r²SCAN ΔSCF on r²SCAN+rVV10 geometries run on bare Co(0001), surface Co atom (bonded to 9 Co, and to C of the adsorbate; 0.1 Å above the adsorbate-free surface's top heavy atom; one of 3 alike) beside reacted GaEt3 (split into C4H10Ga (on Co) and C2H5 (on Co)), coverage 1.19 per nm² (remark: its lab check passed, but had no case like this; its calibration, in a metal, may not carry over; other products may be lower; about the mean of a spin-split line) finished: Fermi-referenced Co 2p3/2 XPS binding energy calibrated to a single measured peak = 778.36 eV
r²SCAN ΔSCF on r²SCAN+rVV10 geometries run on pristine CoSi₂(111) terminated by a complete Si–Co–Si triple layer, surface Co atom (bonded to 7 Si, and to Hf of the adsorbate; 0.6 Å below the adsorbate-free surface's top heavy atom; one of 3 alike) beside intact adsorbed Hf(NEtMe)4, surface concentration Γ = 0.91 nm⁻² (remark: its lab check passed, but had no case like this; its calibration, in a metal, may not carry over) finished: Fermi-referenced Co 2p3/2 XPS binding energy calibrated to a single measured peak = 778.37 eV